First-principles data

hybrid DFT (HSE06) run on CaRuFeP2 (I-4m2) (remark: doubtful: it includes the strain energy of another functional's geometry) finished: formation energy = -0.68 eV/atom
WC run on BaLi2SiS3Se (P1) (remark: doubtful: it includes the strain energy of another functional's geometry) finished: formation energy = -1.38 eV/atom
DFT-LDA run on RuP4 (ruthenium tetraphosphide) (C222_1) finished: formation energy = -0.52 eV/atom
OFR2 run on CeAu2Ga2 (I4/mmm) finished: formation energy = -0.61 eV/atom
SevenNet-l3i5 (machine-learned potential) run on C6H8Cl2N2Pd (P2/c) (remark: doubtful: it includes the strain energy of another functional's geometry) finished: formation energy = -0.26 eV/atom
DFT (r2SCAN) run on TiPdAl (P63/mmc) finished: formation energy = -0.70 eV/atom
SevenNet-0 (machine-learned potential) run on NbNi2Fe (P4/mmm) finished: formation energy = -0.07 eV/atom
hybrid DFT (HSE06) run on ordered Zr0.75Hf0.25Sb0.5As0.5 (P-6m2) (remark: doubtful: it includes the strain energy of another functional's geometry) finished: formation energy = -1.11 eV/atom